Calculations on the band of the bend of OH bonded to Hf and Si (mixed with the Si-O stretch of OH bonded to Si; bend of OH bonded to Si; 2 modes per cell) at the reacting site before the step Hf-O-H* + Hf(NMe2)4 → Hf-O-Hf(NMe2)3* + HNMe2 (earlier: HfCl4 binds at O-H and loses Cl as HCl, then H2O replaces the grafted group's Cl with OH, releasing HCl (three times)) on α-cristobalite SiO2(101) with 4.9 single silanols per nm² (1.6 nm² cell) with r²SCAN+rVV10 yield a relative weight of the specified vibration in the band of 36 %.